First-principles data

LuScHfO5 (space group Cmc21), neutral O vacancy (site 1 of 5), 32-atom cell, from the pure elements by SevenNet-0+D3(BJ) (machine-learned potential) → defect formation enthalpy ΔHf 7.38 eV